First-principles data

Cs3RbRe2O8 in C2/m | r²SCAN | total magnetic moment per atom 0.00 Bohr magnetons per atom